Simulation summary

* hydroxylated bixbyite Y₂O₃(111) surface with 3.1 bridging OH groups per nm², surface Y atom (bonded to 6 O, and to O of the adsorbate; 1.2 Å below the adsorbate-free surface's top heavy atom) beside reacted MoO2Cl2 (split into ClMoO2 (on O and Y) and Cl (on Y)), 0.52 nm⁻² coverage: PBEsol ΔSCF on r²SCAN+rVV10 geometries (remark: its lab check passed, but had no case like this; its calibration, in a metal, may not carry over; other products may be lower; less sure for a transition metal in a compound) Y 3d5/2 core ionization energy (relative to the vacuum level of the surface with no adsorbate, calibrated using one experimental peak) 160.21 eV